1. V_O with added H near the a-La₂O₃/a-SiO₂ interface, depth in a-La₂O₃ = 6.1 Å, relative to interface 1: r2SCAN meta-GGA (remark: one site in one model; includes a wider rearrangement of the stack; not checked against measurements) H binding energy relative to interstitial H 5.5 Å into a-La₂O₃, positive if bound, EF at the CBM of a-La₂O₃ -1.24 eV